First-principles data

crystal, system, functional, remark, result
"m-ZrO2 (110) slab in vacuum (P21/c, 12 cation layers)", bare surfaces, PBEsol on r2SCAN+rVV10 geometries, not checked against measurements, surface formation energy (mean of both faces) 1.38 J m-2; ΔE vs. bulk monoclinic (P21/c) 275.6 meV per cation; absolute vacuum-level difference between the two surfaces 0.00 eV
"m-Hf0.5Zr0.5O2 (-111) slab in vacuum (P21/c, 4 cation layers)", "alternately stacked hafnium and zirconium planes, uncoated", r2SCAN on r2SCAN+rVV10 geometries, not checked against measurements, surface formation energy (mean of both faces) 1.20 J m-2; ΔE vs. bulk monoclinic (P21/c) 410.1 meV per cation; absolute vacuum-level difference between the two surfaces 0.00 eV
"m-HfO2 (101) slab in vacuum (P21/c, 8 cation layers)", surface loading of 2 H2O for every 41 Å² of each face, one-shot HSE06 on r2SCAN+rVV10 orbitals and geometries, the same calculation in r2SCAN+rVV10 missed its lab check, "surface formation energy (mean of both faces, relative to the crystal and free H2O at 0 K) 0.32 J m-2; E_ads per H2O on the clean slab (negative if exothermic) -1.770 eV"